As measured, U3Si (I4/mcm) has a = 6.029, c = 8.697 Å (U3Si type, body-centered tetragonal). According to r²SCAN0, tetragonal triuranium silicide has a cell length a of 6.473 Å and a lattice parameter c of 8.779 Å. As measured, LaN (Fm-3m) has a Debye temperature of 300 K (B1, calorimetric, computed per mole of metal atoms only, low-temperature specific heat). According to revPBE, NaCl-type lanthanum nitride has a longitudinal elastic wave velocity of 5.55 km s⁻¹, a transverse elastic wave velocity of 3.13 km s⁻¹ and a Debye temperature TD of 389 K.